{"formula": "La3SbN2(11-2) surface", "sg": "P2_1/m", "xc": "r²SCAN+rVV10", "surface energy [J/m2]": 0.70}